Calculated properties

α-cristobalite SiO₂(101) with a single-silanol density of 4.9 nm⁻², band of the bend of OH bonded to Al and Si (mixed with the rock of CH3 bonded to Al; the lower in wavenumber of 2 such; one mode per cell) at the reacting site after the step O-SiMe3* + AlMe3 → O-AlMe2* + SiMe4 (earlier: SiMe3(NMe2) binds at O-H and loses NMe2 as HNMe2), 1.6 nm² cell | r2SCAN+rVV10 (remark: not checked against measurements; the product may have lower forms; less sure, as it couples to atoms that were held) | I_IR per cell (E ⊥ surface): 6.8 km/mol